{"formula": "gaseous PEt", "case": "name: ethylphosphorus", "xc": "ωB97M-V//ωB97X-D3(BJ)", "remark": "not checked against measurements", "vertical ionization energy [eV]": 8.71, "adiabatic ionization energy [eV]": 7.97, "vertical electron affinity [eV]": 0.70, "adiabatic electron affinity [eV]": 0.77, "anion vertical detachment energy [eV]": 0.77}
{"formula": "gaseous GeH2(NMe2)2", "case": "name: bis(dimethylamino)germane", "xc": "B2GP-PLYP-D3(BJ)//ωB97X-D3(BJ)", "remark": "not checked against measurements", "vertical ionization energy [eV]": 8.10, "adiabatic ionization energy [eV]": 7.40}
{"formula": "gaseous MoO(acac)", "case": "name: (acetylacetonato)oxomolybdenum", "xc": "B2GP-PLYP-D3(BJ)//ωB97X-D3(BJ)", "remark": "not checked against measurements; a ground state's spin is unsure", "vertical ionization energy [eV]": 6.50, "adiabatic ionization energy [eV]": 6.46, "vertical electron affinity [eV]": 0.55, "adiabatic electron affinity [eV]": 0.82}
{"formula": "gaseous InMe2(NC4H8)", "case": "name: dimethyl(pyrrolidino)indium", "xc": "ωB97M-V//ωB97X-D3(BJ)", "remark": "not checked against measurements", "vertical ionization energy [eV]": 7.39, "adiabatic ionization energy [eV]": 6.72, "adiabatic electron affinity [eV]": 0.33, "anion vertical detachment energy [eV]": 1.12}
{"formula": "gaseous W(OH)", "case": "name: hydroxotungsten", "xc": "ωB97M-V//ωB97X-D3(BJ)", "remark": "not checked against measurements; a ground state's spin is unsure", "vertical ionization energy [eV]": 7.56, "adiabatic ionization energy [eV]": 7.50, "vertical electron affinity [eV]": 0.70, "adiabatic electron affinity [eV]": 0.83}
{"formula": "gaseous CF3CH2CHF2", "case": "name: 1,1,1,3,3-pentafluoropropane", "xc": "B2GP-PLYP-D3(BJ)//ωB97X-D3(BJ)", "vertical ionization energy [eV]": 13.06}
{"formula": "gaseous MnO3Cl", "case": "name: chlorotrioxomanganese", "xc": "r2SCAN-D4//ωB97X-D3(BJ)", "remark": "not checked against measurements; the double hybrid and the other functionals disagree", "vertical ionization energy [eV]": 11.94, "adiabatic ionization energy (the cation is rearranged) [eV]": 11.53, "vertical electron affinity [eV]": 3.06, "adiabatic electron affinity [eV]": 3.47}
{"formula": "gaseous AsMe", "case": "name: methylarsenic", "xc": "PBE0-D3(BJ)//ωB97X-D3(BJ)", "remark": "not checked against measurements", "vertical ionization energy [eV]": 8.71, "vertical electron affinity [eV]": 0.61, "adiabatic electron affinity [eV]": 0.67, "anion vertical detachment energy [eV]": 0.67}
{"formula": "gaseous TeH(iPr)", "case": "name: hydrido(isopropyl)tellurium", "xc": "CCSD(T)//ωB97X-D3(BJ)", "remark": "not checked against measurements", "vertical ionization energy [eV]": 8.18, "adiabatic ionization energy [eV]": 8.13, "adiabatic electron affinity (the anion is in loosely held pieces) [eV]": 0.11, "anion vertical detachment energy (the anion is in loosely held pieces) [eV]": 2.15}
{"formula": "gaseous InH(NH2)2", "case": "name: diamidohydridoindium", "xc": "r2SCAN-D4//ωB97X-D3(BJ)", "remark": "not checked against measurements", "vertical ionization energy [eV]": 8.36, "adiabatic ionization energy [eV]": 8.19, "adiabatic electron affinity [eV]": 0.46, "anion vertical detachment energy [eV]": 1.13}
{"formula": "gaseous CdMe", "case": "name: methylcadmium", "xc": "ωB97M-V//ωB97X-D3(BJ)", "remark": "not checked against measurements", "vertical ionization energy [eV]": 7.04, "adiabatic ionization energy [eV]": 7.00, "vertical electron affinity [eV]": 0.84, "adiabatic electron affinity [eV]": 0.94, "anion vertical detachment energy [eV]": 0.98}
{"formula": "gaseous MgCl(OMe)", "case": "name: chloro(methoxo)magnesium", "xc": "CCSD(T)//ωB97X-D3(BJ)", "remark": "not checked against measurements", "vertical ionization energy [eV]": 10.13, "adiabatic ionization energy [eV]": 9.65, "vertical electron affinity [eV]": 0.20, "adiabatic electron affinity [eV]": 0.68, "anion vertical detachment energy [eV]": 1.58}
{"formula": "gaseous InF2Br", "case": "name: bromodifluoroindium", "xc": "CCSD(T)//ωB97X-D3(BJ)", "remark": "not checked against measurements", "vertical ionization energy [eV]": 11.73, "adiabatic ionization energy [eV]": 11.06, "vertical electron affinity [eV]": 1.30, "adiabatic electron affinity [eV]": 2.41, "anion vertical detachment energy [eV]": 3.47}
{"formula": "gaseous [LiCl]2", "case": "name: lithium chloride dimer", "xc": "ωB97M-V//ωB97X-D3(BJ)", "remark": "not checked against measurements", "vertical ionization energy [eV]": 10.65, "adiabatic ionization energy [eV]": 9.42}
{"formula": "gaseous InMe(NHMe)", "case": "name: methyl(methylamido)indium", "xc": "CCSD(T)//ωB97X-D3(BJ)", "remark": "not checked against measurements", "vertical ionization energy [eV]": 7.24, "adiabatic ionization energy [eV]": 6.18, "vertical electron affinity [eV]": 1.13, "adiabatic electron affinity [eV]": 1.58, "anion vertical detachment energy [eV]": 1.81}
{"formula": "gaseous MgCp(SH)", "case": "name: (cyclopentadienyl)(sulfanyl)magnesium", "xc": "B2GP-PLYP-D3(BJ)//ωB97X-D3(BJ)", "remark": "not checked against measurements", "vertical ionization energy [eV]": 8.82, "adiabatic ionization energy [eV]": 8.67, "adiabatic electron affinity [eV]": 0.25, "anion vertical detachment energy [eV]": 0.94}
{"formula": "gaseous AsMe3", "case": "name: trimethylarsine", "xc": "B2GP-PLYP-D3(BJ)//ωB97X-D3(BJ)", "vertical ionization energy [eV]": 8.58, "adiabatic ionization energy [eV]": 7.92}
{"formula": "gaseous GaMe2(vinyl)", "case": "name: dimethyl(vinyl)gallium", "xc": "ωB97M-V//ωB97X-D3(BJ)", "remark": "not checked against measurements", "vertical ionization energy [eV]": 9.60, "adiabatic ionization energy [eV]": 8.64}
{"formula": "gaseous triaz", "case": "name: the neutral radical of the 1,3-diisopropyltriazenido ligand", "xc": "r2SCAN-D4//ωB97X-D3(BJ)", "remark": "not checked against measurements", "vertical ionization energy [eV]": 8.02, "vertical electron affinity [eV]": 1.07, "anion vertical detachment energy [eV]": 2.23}
{"formula": "gaseous MoO(NMe2)2", "case": "name: bis(dimethylamido)oxomolybdenum", "xc": "ωB97M-V//ωB97X-D3(BJ)", "remark": "not checked against measurements", "vertical ionization energy [eV]": 6.39, "adiabatic ionization energy [eV]": 6.35, "adiabatic electron affinity [eV]": 0.73, "anion vertical detachment energy [eV]": 0.99}
{"formula": "gaseous ZrMeF", "case": "name: fluoro(methyl)zirconium", "xc": "ωB97M-V//ωB97X-D3(BJ)", "remark": "not checked against measurements; a ground state's spin is unsure", "vertical ionization energy [eV]": 6.75, "adiabatic ionization energy [eV]": 6.58, "vertical electron affinity [eV]": 0.81, "adiabatic electron affinity [eV]": 0.89}
{"formula": "gaseous TeMe(vinyl)", "case": "name: methyl(vinyl)tellurium", "xc": "CCSD(T)//ωB97X-D3(BJ)", "remark": "not checked against measurements", "vertical ionization energy [eV]": 7.82, "adiabatic ionization energy [eV]": 7.77}
{"formula": "gaseous BH2Me", "case": "name: methylborane", "xc": "B2GP-PLYP-D3(BJ)//ωB97X-D3(BJ)", "vertical ionization energy [eV]": 11.93, "adiabatic ionization energy [eV]": 10.83}
{"formula": "gaseous BFBr2", "case": "name: dibromofluoroborane", "xc": "B2GP-PLYP-D3(BJ)//ωB97X-D3(BJ)", "vertical ionization energy [eV]": 10.93, "adiabatic ionization energy [eV]": 10.67}